We ran r2SCAN on an O atom (bonded to 2 Ga and 1 Zn; 3.72 Å from the defect) at an O vacancy holding one H (charge -1; as H on metal; the missing O was bonded to 1 In, 1 Ga and 1 Zn; nearest metals In at 1.7 Å, Ga at 1.8 Å, Zn at 2.1 Å, Zn at 2.8 Å and Ga at 3.1 Å) in amorphous InGaZnO4 (cooled at 3 K/ps) (remark: such values missed their lab check; a learned potential made the glass; metals trap two of the electrons, and in HSE06 such forms are almost never as stable as charge +1) and found that its ¹⁷O C_Q is 4.67 MHz and its electric-field-gradient (EFG) asymmetry η is 0.45.